With PBEsol, we obtain for monoclinic Ta$_{3}$NbC (C2/m, #12) a density of states within about 0.2 eV of the Fermi energy of 0.606 states/eV per atom, a Hill-averaged shear modulus G$_{H}$ of 89.53 GPa, a VRH Young's modulus of 236.9 GPa, an isotropic Poisson ratio (VRH) of 0.323, a polycrystalline longitudinal sound velocity of 4.938 km s⁻¹ and a polycrystalline shear wave velocity of 2.525 km s⁻¹. With HSE06, we obtain for a tetragonal Nb$_{3}$Au(110) slab (P4/mmm, #123) (7.1 Å film) a density of states within about 0.2 eV of the Fermi energy of 0.652 states/eV per atom. With optB88-vdW, we obtain for a hexagonal HfZrB$_{4}$(11$\bar{2}$0) slab (P6/mmm, #191) (6.3 Å film) a density of states within about 0.2 eV of the Fermi energy of 0.415 states/eV per atom. With LDA, we obtain for the (11-20) surface of WMo2Ru3 (P-6m2) (4.1 Å film) a density of states within about 0.2 eV of the Fermi energy of 1.298 states/eV per atom. Calculations on a tetragonal Hf$_{2}$IrSi$_{2}$(100) slab (P4/mbm, #127) (9.3 Å film) with optPBE-vdW (remark: doubtful) yield a density of states within about 0.2 eV of the Fermi energy of 0.377 states/eV per atom. Calculations on a (001)-oriented surface of cubic CoSe$_{2}$ (cobalt diselenide) (Fd$\bar{3}$m, #227) (7.2 Å film) with v2-sregTM yield a density of states within about 0.2 eV of the Fermi energy of 0.807 states/eV per atom. Calculations on a tetragonal Mg$_{5}$Pd$_{4}$Ni(110) slab (P4/mmm, #123) (8.5 Å film) with LDA (remark: doubtful) yield a density of states within about 0.2 eV of the Fermi energy of 0.388 states/eV per atom. Calculations on cubic Ti$_{2}$MoAu (Fm$\bar{3}$m, #225) with HISS yield a density of states within about 0.2 eV of the Fermi energy of 0.718 states/eV per atom and a ⟨v$_{F}$⟩ of 3.898 10⁵ m/s. Calculations on a (10$\bar{1}$0)-oriented slab of GdPt$_{2}$In (about 8 Å thick, with Dy for the outermost Gd) with PBEsol yield a density of states within about 0.2 eV of the Fermi energy of 1.356 states/eV per atom, a spin polarization ratio near the Fermi energy of -63.60 % and a largest on-site spin moment of 6.921 Bohr magnetons. With PBEsol, we obtain for a hexagonal Mg$_{4}$Rh$_{2}$SnGe(11$\bar{2}$0) slab (P$\bar{6}$m2, #187) (4.4 Å film) a density of states within about 0.2 eV of the Fermi energy of 0.790 states/eV per atom. With PBEsol, we obtain for tetragonal LaRhSiN (P4/nmm, #129) a density of states within about 0.2 eV of the Fermi energy of 0.383 states/eV per atom, a Hill-averaged shear modulus G$_{H}$ of 75.98 GPa, a VRH Young's modulus of 196.9 GPa, an elastic stiffness coefficient c$_{11}$ of 222.5 GPa, an elastic stiffness coefficient c$_{12}$ of 117.1 GPa and an elastic stiffness coefficient c$_{13}$ of 116.7 GPa. With r2SCAN+rVV10, we obtain for the (110) surface of La2AuCu (Pmn21) (7.9 Å film) a density of states within about 0.2 eV of the Fermi energy of 0.898 states/eV per atom. Calculations on a rhombohedral TiCoAl$_{2}$(11$\bar{2}$0) slab (R3m, #160) (7.1 Å film) with r2SCAN yield a density of states within about 0.2 eV of the Fermi energy of 0.800 states/eV per atom. With WC, we obtain for a (100)-oriented slab of MnAu$_{3}$ (about 8 Å thick) (remark: doubtful) a density of states within about 0.2 eV of the Fermi energy of 0.545 states/eV per atom. With HSE06, we obtain for a (010)-oriented slab of Hf$_{2}$S$_{3}$ (about 11 Å thick, with O for the outermost S) a density of states within about 0.2 eV of the Fermi energy of 0.298 states/eV per atom. Calculations on a (110)-oriented slab of Sc$_{2}$PdCu$_{2}$ (about 12 Å thick (on the ordered crystal's own axes), with Au for the outermost Cu) with vdW-DF3-opt1 yield a density of states within about 0.2 eV of the Fermi energy of 0.600 states/eV per atom. Calculations on a cubic IrRhZnSi(110) slab (F$\bar{4}$3m, #216) (4.2 Å film) with HSE06 (remark: doubtful) yield a density of states within about 0.2 eV of the Fermi energy of 0.374 states/eV per atom. Calculations on the (10-10) surface of Au2Cu3InSn6 (P-3m1) (11.2 Å film) with PBEsol yield a density of states within about 0.2 eV of the Fermi energy of 0.397 states/eV per atom. With PBEsol, we obtain for the (100) surface of Zr2PtGe2 (P4/mbm) (9.8 Å film) a density of states within about 0.2 eV of the Fermi energy of 0.660 states/eV per atom. With r2SCAN+SOC, we obtain for a hexagonal VMoSi(10$\bar{1}$0) slab (P$\bar{6}$2m, #189) (5.7 Å film) a density of states within about 0.2 eV of the Fermi energy of 0.820 states/eV per atom. Calculations on a tetragonal Ti$_{4}$CoPd(101) slab (P4/mmm, #123) (11.4 Å film) with r2SCAN yield a density of states within about 0.2 eV of the Fermi energy of 0.816 states/eV per atom, a spin polarization ratio near the Fermi energy of 10.58 % and a largest on-site spin moment of 1.232 Bohr magnetons. With r2SCAN, we obtain for a tetragonal TiV$_{3}$(001) slab (P4/nmm, #129) (12.5 Å film) a density of states within about 0.2 eV of the Fermi energy of 1.546 states/eV per atom. Calculations on tetragonal Ag$_{4}$Cu$_{3}$ (I4mm, #107) with LDA yield a density of states within about 0.2 eV of the Fermi energy of 0.276 states/eV per atom. Calculations on a tetragonal Co$_{3}$Si(101) slab (I4/mcm, #140) (4.0 Å film) with LDA yield a density of states within about 0.2 eV of the Fermi energy of 1.291 states/eV per atom, a spin polarization ratio near the Fermi energy of -62.13 % and a largest on-site spin moment of 1.296 Bohr magnetons.